DFT results

r²SCAN+rVV10 run on Zn2AsAt (I-42d) finished: quadrupole coupling size (As) = 6.22 MHz, highest NQR line (As) = 3.11 MHz, field gradient Vzz (At) = -14.4 ×10²¹ V/m², field gradient's asymmetry (At) = 0.00
r²SCAN run on HoGa (Cmcm, no. 63) finished: site moments without 4f moments (Ho) = 0.08 μB
r²SCAN run on Mn2Co (I4/mmm, no. 139) finished: electrons per atom (filled shells, Mn 3d) = 5.7, band centre from the Fermi level (filled shells, Mn 3d) = -2.48 eV, electrons per atom (filled shells, Co 3d) = 7.9, band centre from the Fermi level (filled shells, Co 3d) = -1.80 eV
r²SCAN run on YPt2Ge2 (P4/nmm, no. 129) (remark: metallic, and in good metals electrons carry most of the heat) finished: bulk over shear modulus = 6.94, longitudinal sound speed = 3.90 km/s, transverse sound speed = 1.35 km/s, mean sound speed = 1.54 km/s, Debye temperature = 174 K, minimum lattice thermal conductivity = 0.53 W/(m K)